Simulation summary

compound & space group & method & average volume per atom [Å3/atom] \\
\hline
Tl$_4$O$_4$ClFI$_2$ & Fmm2 & r²SCAN+rVV10 & 22 \\
Ca2NbN3 & C2/c & LDA & 15 \\